## amorphous InGaZnO₄ with a low mass density of 4.75 g cm⁻³, In atom (neighbours O at 2.04, 2.07, 2.14, 2.16 and 2.30 Å; nearest metal Ga at 2.99 Å; 3.68 Å from the defect) at an O vacancy holding one H (charge 0; as H on metal; the missing O was bonded to 2 In and 1 Ga; nearest metals Ga at 1.7 Å, In at 2.7 Å, Zn at 3.3 Å, Ga at 3.3 Å and In at 3.4 Å)
LAK on r2SCAN geometries results
remark: a learned potential made the glass
s-orbital spin population in the atom's PAW sphere: 0.002 electrons
n_p↑ − n_p↓ within the atomic PAW sphere: 0.001 electrons
spin-up minus spin-down d occupation in the atom's PAW sphere: 0.000 electrons